DFT results

With r2SCAN, we obtain for TiP4O12 (space group C2/c) an n-type DOS effective mass of 15 mₑ, an effective density of states in the conduction band at 300 K of 1.4e+21 cm^-3, an energy separation to the next conduction band of 0.00 eV, a hole effective mass of 41 mₑ, a hole DOS effective mass of 19 mₑ and a 300 K effective density of valence-band states NV of 2.1e+21 cm^-3.

Calculations on Sr2ZnSb2 (space group Cmc21) with r2SCAN+rVV10 yield an n-type DOS effective mass of 0.44 mₑ, an effective density of states in the conduction band at 300 K of 7.4e+18 cm^-3, an energy separation to the next conduction band of 0.89 eV, a hole effective mass of 0.39 mₑ, a hole DOS effective mass of 0.46 mₑ and a 300 K effective density of valence-band states NV of 7.7e+18 cm^-3.

With r2SCAN+rVV10, we obtain for K2PtTe2 (space group Immm, no. 71) an n-type DOS effective mass of 0.80 mₑ, an effective density of states in the conduction band at 300 K of 1.8e+19 cm^-3, an energy separation to the next conduction band of 2.03 eV, a hole effective mass of 0.87 mₑ, a hole DOS effective mass of 0.83 mₑ and a 300 K effective density of valence-band states NV of 1.9e+19 cm^-3.

With r2SCAN, we obtain for PaNbO5 (space group P2221) an n-type DOS effective mass of 3.6 mₑ, an effective density of states in the conduction band at 300 K of 1.7e+20 cm^-3, an energy separation to the next conduction band of 0.33 eV, a hole effective mass of 2.0 mₑ, a hole DOS effective mass of 3.1 mₑ and a 300 K effective density of valence-band states NV of 1.4e+20 cm^-3.

Calculations on CaAgPdF6 (space group C2/c, no. 15) with r2SCAN yield an n-type DOS effective mass of 6.0 mₑ, an effective density of states in the conduction band at 300 K of 3.7e+20 cm^-3, a CB1–CB2 separation within the CBM spin channel of 0.00 eV, a hole effective mass of 2.7 mₑ, a hole DOS effective mass of 3.1 mₑ and a 300 K effective density of valence-band states NV of 1.4e+20 cm^-3.

Calculations on Li2SrHgF8 (space group P-1) with r2SCAN yield an n-type DOS effective mass of 18 mₑ, an effective density of states in the conduction band at 300 K of 2e+21 cm^-3, an energy separation to the next conduction band of 4.90 eV, a hole effective mass of 7.8 mₑ, a hole DOS effective mass of 15 mₑ and a 300 K effective density of valence-band states NV of 1.5e+21 cm^-3.

Calculations on MnSc2Se4 (space group C2/m, no. 12) with r2SCAN yield an n-type DOS effective mass of 1.6 mₑ, an effective density of states in the conduction band at 300 K of 5.3e+19 cm^-3, a CB1–CB2 separation within the CBM spin channel of 0.24 eV, a hole effective mass of 0.57 mₑ, a hole DOS effective mass of 0.65 mₑ and a 300 K effective density of valence-band states NV of 1.3e+19 cm^-3.

Calculations on (NH4)2Ge7O15 (space group C2/c, no. 15) with r2SCAN yield an n-type DOS effective mass of 0.42 mₑ, an effective density of states in the conduction band at 300 K of 6.9e+18 cm^-3, an energy separation to the next conduction band of 0.75 eV, a hole effective mass of 8.5 mₑ, a hole DOS effective mass of 7.9 mₑ and a 300 K effective density of valence-band states NV of 5.5e+20 cm^-3.

With r2SCAN+rVV10, we obtain for Tl3La2BiS6 (space group C2/m, no. 12) an n-type DOS effective mass of 0.34 mₑ, an effective density of states in the conduction band at 300 K of 5.1e+18 cm^-3, an energy separation to the next conduction band of 0.71 eV, a hole effective mass of 0.58 mₑ, a hole DOS effective mass of 0.58 mₑ and a 300 K effective density of valence-band states NV of 1.1e+19 cm^-3.

With r2SCAN, we obtain for CuSeO3 (copper selenite) (space group P21/c, no. 14) an n-type DOS effective mass of 6.0 mₑ, an effective density of states in the conduction band at 300 K of 3.7e+20 cm^-3, a CB1–CB2 separation within the CBM spin channel of 0.00 eV, a hole effective mass of 13 mₑ, a hole DOS effective mass of 9.1 mₑ and a 300 K effective density of valence-band states NV of 6.9e+20 cm^-3.

Calculations on CdCr2SeS3 (space group Imm2, no. 44) with r2SCAN yield an n-type DOS effective mass of 0.24 mₑ, an effective density of states in the conduction band at 300 K of 3e+18 cm^-3, a CB1–CB2 separation within the CBM spin channel of 0.15 eV, an energy separation to the opposite-spin conduction band minimum of 0.06 eV, a hole effective mass of 3.3 mₑ and a hole DOS effective mass of 4.5 mₑ.

Calculations on MgV4Sb2(PO4)6 (space group C2, no. 5) with r2SCAN+U yield an n-type DOS effective mass of 22 mₑ, an effective density of states in the conduction band at 300 K of 2.5e+21 cm^-3, a CB1–CB2 separation within the CBM spin channel of 0.00 eV, a hole DOS effective mass of 20 mₑ, a 300 K effective density of valence-band states NV of 2.2e+21 cm^-3 and a separation of the two highest valence bands in the VBM spin channel of 0.00 eV.

Calculations on Zn2NBr (space group Pna21) with r2SCAN yield an n-type DOS effective mass of 0.24 mₑ, an effective density of states in the conduction band at 300 K of 2.9e+18 cm^-3, an energy separation to the next conduction band of 1.60 eV, a hole effective mass of 1.4 mₑ, a hole DOS effective mass of 3.8 mₑ and a 300 K effective density of valence-band states NV of 1.8e+20 cm^-3.

With r2SCAN, we obtain for Ba12SrCa3Ru8O36 (space group P-3m1, no. 164) an n-type DOS effective mass of 9.4 mₑ, an effective density of states in the conduction band at 300 K of 7.2e+20 cm^-3, a CB1–CB2 separation within the CBM spin channel of 0.00 eV, a hole effective mass of 7.7 mₑ, a hole DOS effective mass of 7.2 mₑ and a 300 K effective density of valence-band states NV of 4.8e+20 cm^-3.

Calculations on RbTaMoO6 (space group Imma, no. 74) with r2SCAN yield an n-type DOS effective mass of 3.4 mₑ, an effective density of states in the conduction band at 300 K of 1.6e+20 cm^-3, an energy separation to the next conduction band of 0.01 eV, a hole effective mass of 2.2 mₑ, a hole DOS effective mass of 6.6 mₑ and a 300 K effective density of valence-band states NV of 4.2e+20 cm^-3.

With r2SCAN+rVV10, we obtain for C7H6BrCl (space group Pna21, no. 33) an n-type DOS effective mass of 7.7 mₑ, an effective density of states in the conduction band at 300 K of 5.4e+20 cm^-3, an energy separation to the next conduction band of 0.00 eV, a hole effective mass of 1.6 mₑ, a hole DOS effective mass of 3.7 mₑ and a 300 K effective density of valence-band states NV of 1.8e+20 cm^-3.

Calculations on RaSe3 (space group P-421m, no. 113) with r2SCAN+rVV10 yield an n-type DOS effective mass of 0.77 mₑ, an effective density of states in the conduction band at 300 K of 1.7e+19 cm^-3, an energy separation to the next conduction band of 0.06 eV, a hole effective mass of 1.9 mₑ, a hole DOS effective mass of 2.9 mₑ and a 300 K effective density of valence-band states NV of 1.2e+20 cm^-3.

Calculations on RbMgRuCl6 (space group P312) with r2SCAN+rVV10 yield an n-type DOS effective mass of 12 mₑ, an effective density of states in the conduction band at 300 K of 1e+21 cm^-3, a CB1–CB2 separation within the CBM spin channel of 0.00 eV, a hole effective mass of 33 mₑ, a hole DOS effective mass of 16 mₑ and a 300 K effective density of valence-band states NV of 1.6e+21 cm^-3.

With r2SCAN+rVV10, we obtain for BiSbOS2 (space group P4/nmm, no. 129) an n-type DOS effective mass of 1.3 mₑ, an effective density of states in the conduction band at 300 K of 3.8e+19 cm^-3, an energy separation to the next conduction band of 0.00 eV, a hole effective mass of 0.065 mₑ, a hole DOS effective mass of 0.53 mₑ and a 300 K effective density of valence-band states NV of 9.7e+18 cm^-3.

With r2SCAN+rVV10, we obtain for RbPdI2Br6 (space group P1, no. 1) an n-type DOS effective mass of 2.7 mₑ, an effective density of states in the conduction band at 300 K of 1.1e+20 cm^-3, a CB1–CB2 separation within the CBM spin channel of 0.25 eV, a hole effective mass of 2.8 mₑ, a hole DOS effective mass of 4.1 mₑ and a 300 K effective density of valence-band states NV of 2.1e+20 cm^-3.

With r2SCAN+U, we obtain for MnV(PO4)2F2 (space group P-1, no. 2) an n-type DOS effective mass of 5.4 mₑ, an effective density of states in the conduction band at 300 K of 3.2e+20 cm^-3, a CB1–CB2 separation within the CBM spin channel of 0.01 eV, a hole effective mass of 5.1 mₑ, a hole DOS effective mass of 6.5 mₑ and a 300 K effective density of valence-band states NV of 4.2e+20 cm^-3.

With r2SCAN+rVV10, we obtain for In2NpI4Br2 (space group C2/m, no. 12) an n-type DOS effective mass of 6.6 mₑ, an effective density of states in the conduction band at 300 K of 4.3e+20 cm^-3, a CB1–CB2 separation within the CBM spin channel of 0.00 eV, an energy separation to the opposite-spin conduction band minimum of 0.74 eV, a hole effective mass of 1.3 mₑ and a hole DOS effective mass of 1.3 mₑ.

With r2SCAN, we obtain for monoclinic niobium oxyphosphate (space group P21/c, no. 14) an n-type DOS effective mass of 4.6 mₑ, an effective density of states in the conduction band at 300 K of 2.5e+20 cm^-3, an energy separation to the next conduction band of 0.00 eV, a hole effective mass of 4.7 mₑ, a hole DOS effective mass of 5.2 mₑ and a 300 K effective density of valence-band states NV of 3e+20 cm^-3.

With r2SCAN+U, we obtain for Ca3Fe7Si6O24 (space group P1, no. 1) an n-type DOS effective mass of 7.1 mₑ, an effective density of states in the conduction band at 300 K of 4.8e+20 cm^-3, a CB1–CB2 separation within the CBM spin channel of 0.01 eV, an energy separation to the opposite-spin conduction band minimum of 0.03 eV, a hole effective mass of 35 mₑ and a hole DOS effective mass of 10 mₑ.

Calculations on CsNaNbBr6 (space group P-31c, no. 163) with r2SCAN+rVV10 yield an n-type DOS effective mass of 3.1 mₑ, an effective density of states in the conduction band at 300 K of 1.4e+20 cm^-3, a CB1–CB2 separation within the CBM spin channel of 0.00 eV, an energy separation to the opposite-spin conduction band minimum of 0.45 eV, a hole effective mass of 5.9 mₑ and a hole DOS effective mass of 3.0 mₑ.

Calculations on calcite-type ytterbium borate with r2SCAN yield an n-type DOS effective mass of 34 mₑ, an effective density of states in the conduction band at 300 K of 5.1e+21 cm^-3, a CB1–CB2 separation within the CBM spin channel of 0.00 eV, a hole effective mass of 2.7 mₑ, a hole DOS effective mass of 4.5 mₑ and a 300 K effective density of valence-band states NV of 2.4e+20 cm^-3.

Calculations on InTaF6 (space group R-3m, no. 166) with r2SCAN yield an n-type DOS effective mass of 8.2 mₑ, an effective density of states in the conduction band at 300 K of 5.9e+20 cm^-3, an energy separation to the next conduction band of 0.01 eV, a hole effective mass of 1.6 mₑ, a hole DOS effective mass of 1.5 mₑ and a 300 K effective density of valence-band states NV of 4.5e+19 cm^-3.

Calculations on La2HfO5 (space group Pnma, no. 62) with r2SCAN yield an n-type DOS effective mass of 0.60 mₑ, an effective density of states in the conduction band at 300 K of 1.2e+19 cm^-3, an energy separation to the next conduction band of 0.34 eV, a hole effective mass of 4.1 mₑ, a hole DOS effective mass of 9.0 mₑ and a 300 K effective density of valence-band states NV of 6.8e+20 cm^-3.

Calculations on SrS (space group Pm-3m) with r2SCAN yield an n-type DOS effective mass of 0.84 mₑ, an effective density of states in the conduction band at 300 K of 1.9e+19 cm^-3, an energy separation to the next conduction band of 0.00 eV, a hole effective mass of 0.49 mₑ, a hole DOS effective mass of 1.4 mₑ and a 300 K effective density of valence-band states NV of 4e+19 cm^-3.

Calculations on C17H15CdNO6 (space group C2/c, no. 15) with r2SCAN+rVV10 yield an n-type DOS effective mass of 17 mₑ, an effective density of states in the conduction band at 300 K of 1.8e+21 cm^-3, an energy separation to the next conduction band of 0.00 eV, a hole effective mass of 22 mₑ, a hole DOS effective mass of 16 mₑ and a 300 K effective density of valence-band states NV of 1.6e+21 cm^-3.

Calculations on (NH4)2C6O8N6 (space group C2/m, no. 12) with r2SCAN+rVV10 yield an n-type DOS effective mass of 2.3 mₑ, an effective density of states in the conduction band at 300 K of 8.9e+19 cm^-3, an energy separation to the next conduction band of 0.61 eV, a hole effective mass of 1.4 mₑ, a hole DOS effective mass of 1.4 mₑ and a 300 K effective density of valence-band states NV of 4.2e+19 cm^-3.

Calculations on Cs8Sb2Se (space group Immm, no. 71) with r2SCAN+rVV10 yield an n-type DOS effective mass of 0.30 mₑ, an effective density of states in the conduction band at 300 K of 4.1e+18 cm^-3, an energy separation to the next conduction band of 0.79 eV, a hole effective mass of 1.2 mₑ, a hole DOS effective mass of 2.0 mₑ and a 300 K effective density of valence-band states NV of 7.3e+19 cm^-3.